DFT results

At the HSE06 level, oxygen vacancy near the Al2O3/Al0.25Ga0.75N(0001) interface (0.8 Å into the amorphous Al2O3 from interface 1, the Ga face, (0001), of Al0.25Ga0.75N against Al2O3, at a site bonded to 2 Al + 1 Ga) (remark: one site in one model) shows a closest Al–Al distance across the vacancy at charge +1 of 3.09 Å and a Hirshfeld spin on the main spin-bearing atom, Ga, q = +1 of 0.40 Bohr magnetons.